DFT results

## CaC2-type BaO2
HSE06 results
theoretical E_g (direct): 3.72 eV
density: 5.66 g/cc
energy relative to the most stable decomposition products: -205 meV atom⁻¹
observed: density = 5.43 g/cm³ (tetragonal)

## Sc4In2O9 (#165)
HSE06 results
theoretical E_g (direct): 5.43 eV
theoretical E_g^SOC: 5.42 eV

## Sr5Bi2O2 (P4/mmm)
HSE06 results
theoretical E_g (direct): 1.19 eV
theoretical E_g^SOC: 0.63 eV
density: 5.67 g/cc
energy relative to the most stable decomposition products: 53 meV atom⁻¹

## Bi4O4Se3 (#38)
HSE06 results
theoretical E_g (direct): 1.63 eV
theoretical E_g^SOC: 0.76 eV